Simulation summary

[r2SCAN] Sc10Ga3Sb3 in P-62m: lattice constant a = 8.205 Å, lattice constant c = 6.009 Å
[r2SCAN] fluorite-type PtSn2, Sc_Sn center, 1 of 16 replaced: lattice constant a = 6.460 Å, mean distance from the doped site to its 4 nearest neighbours = 2.756 Å, change in volume per atom = -0.952 %
[r2SCAN] Sn3Ge7C2 in Cm: lattice constant a = 14.39 Å, lattice constant b = 3.889 Å, lattice constant c = 9.547 Å
[PBEsol] MgZr, (001) film, ~10 Å thick ({100} of the parent cubic lattice): lattice constant a = 3.054 Å, mean distance to the nearest neighbour = 3.054 Å, height between the outermost atoms = 6.966 Å
[r2SCAN] Ca4Ir4SO13 in C2, distant dopant pair: lattice constant a = 10.43 Å, lattice constant b = 10.18 Å, lattice constant c = 10.47 Å, shortest distance between the two S atoms = 4.326 Å
[r2SCAN] GaSb-I, Te_Ga center, 1 of 16 replaced: lattice constant a = 6.208 Å, mean distance from the doped site to its 4 nearest neighbours = 3.001 Å, change in volume per atom = 3.868 %
[r2SCAN] Mg3VO4 in Pm-3m, Cr substituting for V, 1 in 4: lattice constant a = 4.238 Å, mean distance from the doped site to its 6 nearest neighbours = 2.127 Å, change in volume per atom = 0.422 %
[r2SCAN] AgZnGaS3 in Cm, Se_S center (next to 1 Ag, 1 Ga and 2 Zn), 1 of 18 replaced: lattice constant a = 12.95 Å, lattice constant b = 3.811 Å, lattice constant c = 5.680 Å, mean distance from the doped site to its 4 nearest neighbours = 2.467 Å, change in volume per atom = 0.842 %